NiCrF₆ (space group I4/m, no. 87) by r2SCAN+U -> net moment 0.50 μB/atom
CsGeIBr2 (space group P4bm) by r2SCAN+rVV10 -> net moment 0.00 μB/atom